{"formula": "orthorhombic CsYbBr3", "sg": "Pnma", "xc": "r2SCAN+rVV10", "ρ [g/cc]": 5.06, "E_compound − E_competing phases [meV per atom]": -33, "E_coh [eV atom⁻¹]": 3.67}
{"formula": "orthorhombic Eu3Ge5", "sg": "Cmcm", "xc": "GGA-PBE", "ρ [g/cc]": 7.31, "E_compound − E_competing phases [meV per atom]": -38, "E_coh [eV atom⁻¹]": 3.70, "Fermi-level density of states [per eV per atom]": 0.65}
{"formula": "tetragonal Zr5Nb9C4", "sg": "P4mm", "xc": "r²SCAN", "ρ [g/cc]": 7.59, "E_coh [eV atom⁻¹]": 6.93, "Fermi-level density of states [per eV per atom]": 0.76}
{"formula": "tetragonal sodium ferrite", "sg": "I-42d", "observed": "NaFeO2 (phase not stated): density = 4.05 g/cm³", "xc": "r²SCAN", "ρ [g/cc]": 3.46, "E_compound − E_competing phases [meV per atom]": 12, "E_coh [eV atom⁻¹]": 4.64}
{"formula": "orthorhombic MnFe2As", "sg": "Cmcm", "xc": "r²SCAN", "ρ [g/cc]": 7.09, "E_coh [eV atom⁻¹]": 3.99, "Fermi-level density of states [per eV per atom]": 0.602}
{"formula": "Nd2NiPtO6", "sg": "P21/c", "xc": "r2SCAN+U", "ρ [g/cc]": 8.71, "E_compound − E_competing phases [meV per atom]": -36}
{"formula": "rhombohedral GdYI6", "sg": "R3", "xc": "r2SCAN+rVV10", "ρ [g/cc]": 4.91, "E_compound − E_competing phases [meV per atom]": 0, "E_coh [eV atom⁻¹]": 3.78}
{"formula": "orthorhombic LiTlTe", "sg": "Cmcm", "xc": "r2SCAN+rVV10", "ρ [g/cc]": 6.97, "E_coh [eV atom⁻¹]": 2.88}
{"formula": "tetragonal potassium tetrafluorocobaltate(II)", "sg": "I4/mmm", "observed": "density = 3.22 g/cm³", "xc": "r2SCAN+U", "ρ [g/cc]": 2.80, "E_compound − E_competing phases [meV per atom]": 166}
{"formula": "orthorhombic KFe(OH)F3", "sg": "Pnma", "xc": "r²SCAN", "ρ [g/cc]": 3.06, "E_compound − E_competing phases [meV per atom]": 37, "E_coh [eV atom⁻¹]": 4.21}
{"formula": "tetragonal MgAs2O6", "sg": "P42/mnm", "xc": "GGA-PBE", "ρ [g/cc]": 5.07, "E_compound − E_competing phases [meV per atom]": 121, "E_coh [eV atom⁻¹]": 4.36}
{"formula": "Li4SnS4", "sg": "I41/amd", "observed": "Li4SnS4 (orthorhombic, Pnma): density = 2.552 g/cm³ (X-ray density)", "xc": "r²SCAN", "ρ [g/cc]": 2.62, "E_coh [eV atom⁻¹]": 3.50}